At the DFT (r2SCAN) level, a Ga atom (bonded to 4 O; 3.40 Å from the defect) at interstitial H (charge -1; as a hydroxyl; nearest metals Zn at 2.3 Å, Zn at 2.5 Å, Zn at 2.6 Å, In at 2.7 Å and Ga at 3.3 Å) in amorphous-phase InGaZnO₄ (remark: not checked against measurements; a learned potential made the glass; it may ionize in a larger cell; metals trap two of the electrons, and in HSE06 such forms are almost never as stable as charge +1; without the cell's charged background, about 0.2 eV higher per unit of positive charge; with the core hole its sign may differ) shows an initial-state Ga 1s core-level shift (CLS) from the mean Ga binding energy in the defect-free film of -0.18 eV and an initial-state chemical shift of the Ga 1s XPS binding energy from the same atom's defect-free value of 0.13 eV.